[PBE] TaKO2S (P4/mmm), under 5 GPa: lattice constant a = 4.002 Å, lattice constant c = 4.874 Å, density = 6.045 g/cm³, mean distance to the nearest neighbour = 2.254 Å, shortest distance from Ta to its first shell of neighbours = 2.001 Å, longest distance from Ta to its first shell of neighbours = 2.001 Å